Calculated properties

When rhombohedral CuNiTe<sub>2</sub> (copper nickel telluride) (space group #166) is calculated with GGA-PBEsol, the density of states within about 0.2 eV of the Fermi level is 0.635 states/eV per atom and the mean Fermi velocity is 6.488 10⁵ m/s.
When hexagonal Sb<sub>2</sub>CO (space group #187) (at 15 GPa) is calculated with GGA-PBEsol, the density of states within about 0.2 eV of the Fermi level is 0.339 states/eV per atom and the mean Fermi velocity is 5.843 10⁵ m/s.
We ran GGA-PBEsol on HfTiVN3 (space group I4mm) (+1.2% biaxial strain in the (001) plane) and found that its density of states within about 0.2 eV of the Fermi level is 0.550 states/eV per atom, its energy relative to the unstrained cell is 6.060 meV/atom and its mean in-plane stress, positive in tension is 8.145 GPa.
When rhombohedral CdSnS<sub>3</sub> (cadmium tin sulfide) (space group #160) (+3% uniaxial strain parallel to [1-100]) is calculated with PBE+D3(BJ), the density of states within about 0.2 eV of the Fermi level is 0.216 states/eV per atom, the energy relative to the unstrained cell is 2.492 meV/atom and the uniaxial stress, positive in tension is 1.415 GPa.
We ran GGA-PBE on tetragonal Nb<sub>2</sub>S<sub>5</sub> (niobium sulfide) (space group #139) (at 7.5 GPa) and found that its density of states within about 0.2 eV of the Fermi level is 0.376 states/eV per atom.
We ran GGA-PBEsol on hexagonal BaPd<sub>5</sub> intermetallic (space group #191) (in the CaPd<sub>5</sub> lattice) and found that its density of states within about 0.2 eV of the Fermi level is 0.932 states/eV per atom, its shear modulus (Hill average) is 63.39 GPa, its Young's modulus (Hill average) is 169.1 GPa, its elastic constant C11 is 245.8 GPa, its elastic constant C12 is 129.8 GPa and its elastic constant C13 is 124.6 GPa.
When GaAlCO (space group P3m1) (+1.2% uniaxial strain along [0001]) is calculated with LAK, the density of states within about 0.2 eV of the Fermi level is 0.048 states/eV per atom.
When trigonal CdMg<sub>2</sub>Bi<sub>2</sub> intermetallic (space group #164) is calculated with PBE+D3, the density of states within about 0.2 eV of the Fermi level is 0.288 states/eV per atom.
When hexagonal La<sub>2</sub>In intermetallic (space group #194) (+1% (0001) biaxial strain) is calculated with GGA-PBE, the density of states within about 0.2 eV of the Fermi level is 1.632 states/eV per atom.
We ran LAK on NbZrO4 (space group P-4m2) (-1.5% biaxial strain in the (110) plane) and found that its density of states within about 0.2 eV of the Fermi level is 0.655 states/eV per atom.
We ran LDA on trigonal CaMn<sub>2</sub>Te<sub>3</sub> (calcium manganese telluride) (space group #164) (remark: not the ground state) and found that its density of states within about 0.2 eV of the Fermi level is 0.603 states/eV per atom, its spin polarisation near the Fermi level is 8.89 % and its largest spin moment on one atom is 4.037 μB.
When monoclinic InBN<sub>2</sub> (space group #8) is calculated with TPSS, the density of states within about 0.2 eV of the Fermi level is 0.031 states/eV per atom.
We ran r²SCAN on hexagonal HfWN<sub>2</sub> (hafnium tungsten nitride) (space group #187) and found that its density of states within about 0.2 eV of the Fermi level is 0.284 states/eV per atom and its mean Fermi velocity is 2.715 10⁵ m/s.
We ran optB88-vdW on Pt2Si3C3Sn2 (space group P3m1) (+1.2% biaxial strain in the (11-20) plane) and found that its density of states within about 0.2 eV of the Fermi level is 0.301 states/eV per atom.
When Sn3SiGe4 (space group R3) (+1% biaxial strain in the (0001) plane) is calculated with r²SCAN, the density of states within about 0.2 eV of the Fermi level is 0.288 states/eV per atom, the energy relative to the unstrained cell is 1.370 meV/atom and the mean in-plane stress, positive in tension is 0.971 GPa.
When trigonal PtAs<sub>2</sub> (platinum arsenide) (space group #164) is calculated with r2SCAN+rVV10, the density of states within about 0.2 eV of the Fermi level is 0.404 states/eV per atom and the mean Fermi velocity is 10.74 10⁵ m/s.
We ran GFN1-xTB (tight binding) on SnSi3C2Ge2 (space group Cm) (+0.5% biaxial strain in the (010) plane) and found that its density of states within about 0.2 eV of the Fermi level is 0.253 states/eV per atom, its energy relative to the unstrained cell is 0.721 meV/atom and its mean in-plane stress, positive in tension is 1.040 GPa.
When orthorhombic MnFePtPd intermetallic (space group #65) (+1% (001) biaxial strain) is calculated with GGA-PBEsol, the density of states within about 0.2 eV of the Fermi level is 0.979 states/eV per atom, the spin polarisation near the Fermi level is -47.00 %, the largest spin moment on one atom is 3.536 μB, the energy relative to the unstrained cell is 3.050 meV/atom and the mean in-plane stress, positive in tension is 3.601 GPa.
When cubic WSe<sub>3</sub> (tungsten selenide) (space group #221) is calculated with GGA-PBEsol, the density of states within about 0.2 eV of the Fermi level is 0.684 states/eV per atom, the mean Fermi velocity is 5.986 10⁵ m/s, the shear modulus (Hill average) is 31.59 GPa, the Young's modulus (Hill average) is 84.21 GPa, the elastic constant C11 is 188.7 GPa and the elastic constant C12 is 31.54 GPa.
When L10 MnGa (space group P4/mmm) (+1.5% biaxial strain in the (001) plane, other dimensions held) is calculated with GGA-PBEsol, the density of states within about 0.2 eV of the Fermi level is 0.475 states/eV per atom, the mean Fermi velocity is 5.126 10⁵ m/s, the spin polarisation near the Fermi level is -29.33 %, the largest spin moment on one atom is 2.412 μB and the mean in-plane stress, positive in tension is 5.203 GPa.
We ran r²SCAN on tetragonal CuNi<sub>3</sub>Zn<sub>4</sub> intermetallic (space group #139) (-0.8% (001) biaxial strain) and found that its density of states within about 0.2 eV of the Fermi level is 0.323 states/eV per atom, its energy relative to the unstrained cell is 0.560 meV/atom and its mean in-plane stress, positive in tension is -0.975 GPa.
We ran PBE+D3(BJ) on hexagonal Ga<sub>2</sub>NP (space group #187) (remark: doubtful) and found that its density of states within about 0.2 eV of the Fermi level is 0.067 states/eV per atom.
When HfCr3N4 (space group Cmmm) (on the lattice of HfTi3N4) is calculated with GGA-PBE, the density of states within about 0.2 eV of the Fermi level is 0.269 states/eV per atom, the spin polarisation near the Fermi level is 14.13 % and the largest spin moment on one atom is 2.703 μB.
We ran GGA-PBE on a sheet of NbS<sub>2</sub> (niobium sulfide) and found that its density of states within about 0.2 eV of the Fermi level is 0.888 states/eV per atom and its mean in-plane Young's modulus of the sheet is 88.37 N/m.